At the SevenNet-l3i5 (machine-learned potential) level, platinum nickel lead silicide (PtNi3Pb2Si2) [Pm] shows an average volume per atom of 16.6 Å³/atom.

At the LAK level, a sheet of Hf3TiSSe7 shows an EA of 5.24 eV.

At the SevenNet-l3i5 (machine-learned potential) level, LiCuO [Cmcm] shows a structural energy difference relative to the Cmme form of -48.97 meV atom⁻¹.

At the WC level, sodium bismuth hafnium oxide (NaBiHf2O6) [I-42m] shows a calculated direct band gap of 2.388 eV.

According to PBE+D3(BJ), Sc2Sb2SeTe5 [Cm] has a Sc-site bond length averaged over the 5 nearest neighbours of 2.975 Å.

At the PBE level, copper oxide (CuO2) [Fd-3m] shows a unit-cell edge length a of 8.277 Å, a crystal density of 4.477 g/cm3 and an average nearest-neighbour interatomic distance of 1.946 Å.

At the PET-OMAD-S (machine-learned potential) level, aluminum scandium gallium nitride (AlSc2GaN4) [C2/m] (remark: without LO-TO splitting) shows a maximum zone-center phonon frequency (no LO-TO splitting) of 655 1/cm.

At the r2SCAN level, PbSiGe2 [P-4m2] shows a heat of formation of 0.20 eV/atom.